DFT results

Calculations on melt-quenched amorphous Ge43Sb25Se32 with r2SCAN+rVV10 (remark: a learned potential made the glass) yield a density ρ of 5.245 g/cm^3, a Young's modulus of elasticity of 38.438 GPa, a ⟨CN⟩ of 3.137, a mean bond length of 2.573 Å and a formation energy E_f of -0.013 eV/atom.
Calculations on amorphous Si56Zr22Ge13Al9 oxide with r2SCAN+rVV10 (remark: a learned potential made the glass) yield a density ρ of 3.121 g/cm^3, a Young's modulus of elasticity of 72.766 GPa, an average number of nearest neighbors per cation of 4.397, a mean bond length of 1.776 Å and a formation energy E_f of -2.935 eV/atom.
With r2SCAN+rVV10, we obtain for melt-quenched amorphous Zn0.71Ge0.15W0.14O1.43 (remark: a learned potential made the glass) a density ρ of 5.78 g/cm^3.
Calculations on melt-quenched amorphous Hf0.68Y0.17Mg0.15O1.765 with r2SCAN+rVV10 (remark: a learned potential made the glass) yield a density ρ of 8.094 g/cm^3, a Young's modulus of elasticity of 138.923 GPa, an average number of nearest neighbors per cation of 6.178, a mean bond length of 2.133 Å and a formation energy E_f of -3.666 eV/atom.
With DFT-r2SCAN, we obtain for amorphous Co52Fe33B15 (remark: a learned potential made the glass) a density ρ of 8.07 g/cm^3.
Calculations on amorphous Ta72Hf19Al9 oxide with r2SCAN+rVV10 (remark: a learned potential made the glass) yield a density ρ of 7.749 g/cm^3, a Young's modulus of elasticity of 105.672 GPa, an average number of nearest neighbors per cation of 5.775, a mean bond length of 1.987 Å and a formation energy E_f of -3.155 eV/atom.
With r2SCAN+rVV10, we obtain for melt-quenched amorphous Sn0.41Al0.26In0.18Zn0.15O1.63 (remark: a learned potential made the glass) a density ρ of 5.78 g/cm^3.
Calculations on amorphous Co50W50 with DFT-r2SCAN (remark: a learned potential made the glass; some cells are partly ordered) yield a density ρ of 15.1 g/cm^3.